TiO₂ (anatase, 16 f.u.) with Ti partially replaced by 2 Y and 1 Mo, lowest arrangement found, stress-free, space group P1, the ideal anatase cell's axes a ≤ b, single domain at 0 K and fixed strain; r2SCAN+rVV10 with PBEsol's Born charges and ε∞ (remark: this method missed its lab check; the cell is polar, so this may be a frozen ferroelectric's response); lowest principal value of the static dielectric constant κ 22.4; middle eigenvalue of the static dielectric tensor 42.9; highest principal value of the static permittivity tensor 47.2